Within PBEsol, Lu-doped antipolar orthorhombic Pbca Hf0.5Zr0.5O2 with 6.25% Lu on the cation sites and 1.56% charge-compensating O vacancies on the O sites (epitaxially strained to the (111) plane of the polar phase at +2% biaxial strain, in its own lowest-energy orientation, single Hf15Zr15Lu2O63 SQS) (remark: not checked against measurements) is found to have a shortest axis of the pseudocubic unit cell of 5.068 Å, an intermediate axis length of the pseudocubic unit cell of 5.123 Å and a longest edge of the pseudocubic cell of 5.276 Å.
An In atom (with a share of the trapped electrons; neighbours O at 2.17, 2.28, 2.29 and 2.44 Å; H at 2.02 Å; nearest metal In at 2.80 Å; 2.02 Å from the defect) at an O vacancy with one H 3.6 Å away (charge -1; as H on metal; the missing O was bonded to 2 In and 2 Zn; the metals nearest to the vacant site are In at 1.8 Å, In at 2.1 Å, Zn at 2.3 Å, Zn at 2.4 Å and In at 3.5 Å) in amorphous InGaZnO_x (In/Ga/Zn molar ratio 1/1/4) was studied in LAK on r2SCAN geometries (remark: such values missed their lab check, which had only other elements; a learned potential made the glass; it may ionize in a larger cell; metals trap two of the electrons, and in HSE06 such forms are almost never as stable as charge +1), where its quadrupole coupling constant C_Q of ¹¹⁵In equals -188 MHz and its ηQ equals 0.71.
Within r²SCAN, F on O's site in amorphous In-Ga-Zn oxide (In:Ga:Zn = 10:1:1) (remark: a learned potential made the glass; not checked against measurements; the sites that gave a value needn't be typical; some of the neutral vacancies are shallow in r2SCAN, and may ionise in a larger cell) is found to have a standard deviation over sites of the Fermi level, counted upwards from the conduction band minimum, at which the ion takes two electrons and parts into a neutral O vacancy and a distant ion (charge +1) of 0.24 eV.
An Au_{In} center in zinc-blende indium monoarsenide [F-43m, no. 216] (neutral defect with 2 unpaired electrons) was studied in r2SCAN + T-matrix (remark: not checked against measurements; leaves out scattering by the defect's spin or reorientation; the host's gap nearly or wholly closes in this functional; sensitive to a small gap between the defect's levels), where its lowest frequency of resonant phonon scattering, identified from phase shifts, sharp or broad equals 1.1 THz.